| Crystal | Space group | System | Functional | Ionization potential [eV] |
|---|---|---|---|---|
| Pb2K6O5 (101) | P-1 | O-terminated, with 2 K beneath, from the bulk band edges | r2SCAN | 2.60 |
| ZnMg2As2 (10-10) | P3m1 | terminated by a half layer of Mg, with MgAs beneath, from the bulk band edges | r2SCAN | 3.50 |
| α-PbO2-type GeO2 (010) | Pbcn | terminated by 2 O, with Ge beneath, from the bulk band edges | HSE06 | 9.10 |
| InZn3AgS5 (021) | P1 | AgZn3InS4-terminated, with S beneath, from the bulk band edges | r2SCAN | 6.07 |